{"formula": "HgCd3S2Se2", "sg": "#160", "xc": "optB88-vdW", "enthalpy of formation [eV atom⁻¹]": -0.56}
{"formula": "SnGe6Si", "sg": "#82", "xc": "LDA", "minimum optical phonon frequency ω_min at the Γ point (imaginary modes negative) [cm^-1]": 74.39}
{"formula": "HfZrSe2Te2", "sg": "P3m1", "xc": "LDA (VWN)", "density of states within about 0.2 eV of the Fermi energy [states/eV per atom]": 0.213}
{"formula": "stannite InZn2CuS4", "sg": "#121", "xc": "PET-OMAD-S (machine-learned potential)", "enthalpy of formation [eV atom⁻¹]": -0.67}